HSE06 on r²SCAN geometries run on a-In–Ga–Zn–O with cation ratio In:Ga:Zn = 2:1:3, O atom (bonded to 3 In and 1 Zn at 2.01 to 2.23 Å), pristine structure from quench run 1 (remark: such values missed their lab check; a learned potential made the glass) finished: NQCC C_Q for ¹⁷O = -1.10 MHz
LAK on r²SCAN geometries run on InGaZnO₄ (amorphous, low density, 5.53 g/cm³), O atom (bonded to 2 In and 1 Zn; 3.47 Å from the defect) at an O vacancy (charge +2; the missing O was bonded to 3 In; nearest metals In at 2.3 Å, In at 2.4 Å, In at 3.0 Å, Ga at 3.5 Å and In at 3.6 Å) (remark: such values missed their lab check; a learned potential made the glass; includes a lasting rearrangement of the glass) finished: NQCC C_Q for ¹⁷O = 5.42 MHz
HSE06 on r²SCAN geometries run on a-In–Ga–Zn–O with cation ratio In:Ga:Zn = 4:2:3, O atom (bonded to 2 Ga and 2 Zn; 2.84 Å from the defect) at an O vacancy (charge +2; the missing O was bonded to 2 In and 2 Zn; nearest metals Zn at 2.3 Å, In at 2.5 Å, Zn at 2.6 Å, In at 3.1 Å and In at 3.3 Å) (remark: such values missed their lab check; a learned potential made the glass) finished: NQCC C_Q for ¹⁷O = 3.38 MHz
r²SCAN with semicore states run on a-In–Ga–Zn–O with cation ratio In:Ga:Zn = 2:1:1, O atom (bonded to 2 In and 1 Ga at 1.82 to 2.17 Å) (the lower in coupling of 2 such), pristine structure from quench run 5 (remark: such values missed their lab check; a learned potential made the glass) finished: NQCC C_Q for ¹⁷O = 4.67 MHz
HSE06 on r²SCAN geometries run on amorphous In-Zn oxide (In:Zn = 1:3), O atom (bonded to 1 In and 3 Zn; to 1 In and 4 Zn without the defect; 3.29 Å from the defect) at an O vacancy holding two H (charge 0; as two H on metals; the missing O was bonded to 1 In and 3 Zn; nearest metals Zn at 1.9 Å, Zn at 2.1 Å, Zn at 2.2 Å, In at 2.3 Å and Zn at 3.0 Å) (remark: such values missed their lab check; a learned potential made the glass) finished: NQCC C_Q for ¹⁷O = 1.96 MHz
HSE06 on r²SCAN geometries run on a-In–Ga–Zn–O with cation ratio In:Ga:Zn = 1:1:4, O atom (bonded to 4 Zn; to 3 Zn without the defect; 2.50 Å from the defect) at interstitial H (charge -1; as H on metal; nearest metals Zn at 1.7 Å, In at 1.9 Å, Zn at 2.5 Å, In at 2.9 Å and Zn at 3.2 Å) (remark: such values missed their lab check; a learned potential made the glass; usually not the lowest form at this charge) finished: NQCC C_Q for ¹⁷O = 4.04 MHz
LAK on r²SCAN geometries run on a-In–Ga–Zn–O with cation ratio In:Ga:Zn = 2:3:1, O atom (bonded to 2 In and 1 Ga; 3.05 Å from the defect) at an O vacancy holding two H (charge +2; as one H on metal and a hydroxyl; the missing O was bonded to 2 In, 1 Ga and 1 Zn; nearest metals Ga at 1.8 Å, In at 2.2 Å, Zn at 2.5 Å, In at 2.5 Å and In at 3.6 Å) (remark: such values missed their lab check; a learned potential made the glass) finished: NQCC C_Q for ¹⁷O = 5.83 MHz
HSE06 on r²SCAN geometries run on a-In–Ga–Zn–O with cation ratio In:Ga:Zn = 1:4:1, O atom (bonded to 3 Ga; 3.79 Å from the defect) (the 3rd highest in coupling of 3 such) at interstitial H (charge -1; as a hydroxyl; nearest metals Ga at 2.4 Å, In at 2.4 Å, Ga at 2.6 Å, Ga at 2.7 Å and Ga at 3.3 Å) (remark: such values missed their lab check; a learned potential made the glass; metals trap two of the electrons, and in HSE06 such forms are almost never as stable as charge +1; includes a lasting rearrangement of the glass) finished: NQCC C_Q for ¹⁷O = 3.85 MHz